DFT results

crystal; system; functional; remark; result
Al-for-Co substitution at the CSL interface of B20 CoSi(001) and TiN(111) (N-terminated); area per solute 1.15 nm², supercell with 6:15 surface cells, rotation angle 0°, in-plane strains in TiN of 1.5% and -2.4%; DFT (PBEsol); "the same calculation in r2SCAN missed its lab check; an idealized interface, with no sites tried inside the TiN; the interface was relaxed in a higher electronic state"; Rice-Wang change in the work of separation per solute atom (negative if embrittling) (solute on the TiN fracture surface) -1.27 eV
Ni at the (20-21)[1-210] symmetric tilt grain boundary in hcp Ru; one solute atom per 0.72 nm²; r2SCAN meta-GGA; "only its sign was checked against measurements; the host has moments that may be an artifact"; "Rice-Wang change in the work of separation per solute atom (negative if embrittling) (solute at its most stable site on either fracture surface) -0.35 eV; change in the work of separation per area (solute at its most stable site on either fracture surface) -0.08 J/m²"
Pt-doped Σ3 (111)[1-10] symmetric tilt grain boundary in bcc Mo; one solute per 0.69 nm² of boundary area; r2SCAN meta-GGA; only its sign was checked against measurements; "Rice-Wang change in the work of separation per solute atom (negative if embrittling) (solute left where the cleavage finds it) 0.12 eV; change in the work of separation per area (solute left where the cleavage finds it) 0.03 J/m²"
Al substituting for Si at the coincidence interface of Pnma NiSi(010) with Ta-terminated WC-type TaN(0001); one solute atom per 1.42 nm², matched at 5:19 surface cells, rotated by 7.4°, TaN strained by 3.5% and -3%; r2SCAN meta-GGA; "this method missed its lab check; an idealized interface, with no sites tried inside the TaN; the host has moments that may be an artifact; the conductor would break within itself first"; "Rice-Wang change in the work of separation per solute atom (negative if embrittling) (solute on the NiSi fracture surface) -0.40 eV; change in the work of separation per area (solute on the NiSi fracture surface) -0.05 J/m²"